DFT-r2SCAN predicts that Ta₃Cr in P4/mmm has an elastic shear modulus of 59.5 GPa, an elastic modulus of 163 GPa, a Poisson ratio of 0.37, a mass density of 15 g/cm³, an incompressibility K of 201 GPa and a universal anisotropy index A^U of 0.01.
DFT-r2SCAN predicts that NbCuAl₂ in P4/mmm has an elastic shear modulus of 95.3 GPa, an elastic modulus of 235 GPa, a Poisson ratio of 0.23, a mass density of 5.92 g/cm³, an incompressibility K of 148 GPa and a universal anisotropy index A^U of 0.09.